According to HSE, the neutral Pd vacancy (next to 4 Ga, 2 Mg and 6 Pd) in MgPd₅Ga₂ in I4/mmm, No. 139 (pure-element reservoirs, 32-atom supercell) (remark: doubtful: it includes the strain energy of another functional's geometry) has an E_form of 1.76 eV.
According to GGA-PBEsol, the neutral Br vacancy (site 2 of 2) in Na₂AgSbBr₆ in R3, No. 146 (pure-element reservoirs, 30-atom supercell) has an E_form of 2.45 eV.
At the HSE level, the neutral Cu vacancy (next to 3 Ag and 9 Cu) in Ag₅Cu₄ in P3̄m1, No. 164 (36-atom host supercell, Cu-rich regime) (remark: doubtful: it includes the strain energy of another functional's geometry) shows an E_form of 0.78 eV.
At the r2SCAN+rVV10 level, a neutral Xe interstitial defect in Mg₂TiGa in P4/mmm, No. 123 (pure-element reservoirs, 32-atom supercell) shows an E_form of 8.73 eV.
According to TM, a neutral Ti vacancy (site 3 of 3) in Ti3Ta2Nb2Ru7 in Pm (28-atom cell, from the pure elements) (remark: doubtful: it includes the strain energy of another functional's geometry) has an E_form of 3.43 eV.
According to r²SCAN, a neutral V interstitial in NaSrVF6 in P312 (27-atom cell, from the pure elements) has an E_form of 0.85 eV.
At the r²SCAN level, the neutral P vacancy (site 2 of 4) in In₂GaP₂As in Pm, No. 6 (pure-element reservoirs, 24-atom supercell) shows an E_form of 2.84 eV.
At the r2SCAN+rVV10 level, the neutral Si vacancy (site 1 of 2) in Fe₂AlSi in Pm3̄m, No. 221 (pure-element reservoirs, 32-atom supercell) shows an E_form of 1.80 eV.